Task: estimate the DFT-r2SCAN result for CsBa3Ni8Ge2As6 (P4/mmm).
Answer: formation energy -0.61 eV/atom

Task: estimate the DFT-r2SCAN result for Cs2BaZn4Ga4Sb8O32 (P1).
Answer: formation energy -1.78 eV/atom

Q: What does DFT-r2SCAN give for Sr2Sb2O7 (Fd-3m)?
A: The formation energy is -2.25 eV/atom.

Q: What does r²SCAN+rVV10 give for Sc2ZrTe4 (Cmmm)?
A: The formation energy is -1.28 eV/atom.

Q: What does HSE06+D3 give for ScSbTe3 (Pnma)?
A: The formation energy is -0.76 eV/atom.

Task: estimate the DFT-r2SCAN result for TlCu4Mg7Al4Se16 (P2).
Answer: formation energy -1.00 eV/atom

Task: estimate the DFT-r2SCAN result for PbGd15O24 (P1).
Answer: formation energy -3.55 eV/atom

Q: What does DFT-PBEsol give for MgTi2O4 (Cmcm)?
A: The formation energy is -2.91 eV/atom.

Task: estimate the DFT-r2SCAN result for Cs2SnF4 (Fmm2).
Answer: formation energy -2.72 eV/atom

Q: What does DFT-r2SCAN give for Sc4N3Br (P3m1)?
A: The formation energy is -1.88 eV/atom.

Q: What does r²SCAN+U+rVV10 give for Pb2Ti5O12 (P21/m)?
A: The formation energy is -2.80 eV/atom.

Q: What does r²SCAN+rVV10 give for In2O3 (R-3m)?
A: The formation energy is -1.68 eV/atom.
In the lab, In2O3 (cubic, Ia-3) shows a formation enthalpy of -925.79 kJ/mol (298.15 K).

Q: What does r²SCAN+U give for RaNiP2O7 (P21/c)?
A: The formation energy is -2.58 eV/atom.

Q: What does DFT-HSE06 give for Cu2BeZrTe4 (P-42m)?
A: The formation energy is -0.56 eV/atom.

Q: What does r²SCAN+rVV10 give for YGaF6 (R-3)?
A: The formation energy is -3.68 eV/atom.

Q: What does r²SCAN+U give for SrMg11Ni24O36 (Cmmm)?
A: The formation energy is -1.82 eV/atom.

Task: estimate the DFT-r2SCAN result for Ti2TaO2N (Pm).
Answer: formation energy -2.29 eV/atom

Task: estimate the DFT-r2SCAN result for RbHf2ZrNbN5 (R3m).
Answer: formation energy -1.53 eV/atom

Task: estimate the DFT-HSE06 result for ordered Ge0.125Si0.875 (R-3m).
Answer: formation energy 0.01 eV/atom

Task: estimate the r²SCAN+rVV10 result for InCrNbO7 (P3).
Answer: formation energy -2.13 eV/atom

Q: What does DFT-r2SCAN give for LaYCo (Immm)?
A: The formation energy is -0.01 eV/atom.

Task: estimate the r²SCAN+D4 result for Ta2Sb3S4 (P-1).
Answer: formation energy -0.78 eV/atom

Q: What does r²SCAN+rVV10 give for 1T-PtS2 (P-3m1)?
A: The formation energy is -0.45 eV/atom.
Experiment gives it a formation enthalpy of -108.8 kJ/mol.

Task: estimate the DFT-r2SCAN result for CsCl-type ScCu (spin-restricted).
Answer: formation energy -0.27 eV/atom

Q: What does r²SCAN+rVV10 give for anti-ThCr2Si2-type Gd2BiO2?
A: The formation energy is -2.91 eV/atom.

Task: estimate the r²SCANh result for TlCuMg23Cd7S32 (Cm).
Answer: formation energy -1.40 eV/atom

Q: What does r²SCAN+rVV10 give for AgCuMgSiTe3Se (Pc)?
A: The formation energy is -0.38 eV/atom.

Task: estimate the r²SCAN+U result for TlPbY15Ni15O56 (C2).
Answer: formation energy -2.12 eV/atom

Q: What does DFT-r2SCAN give for GeSi2N4 (P21/m)?
A: The formation energy is -0.90 eV/atom.

Q: What does r²SCAN+rVV10 give for Zr7As8 (Fm-3m)?
A: The formation energy is -1.24 eV/atom.

Q: What does DFT-r2SCAN give for SrAl2C2 (P63/mmc)?
A: The formation energy is -0.22 eV/atom.

Task: estimate the DFT-r2SCAN result for MgAl2Ge2N4 (P-3m1).
Answer: formation energy -0.75 eV/atom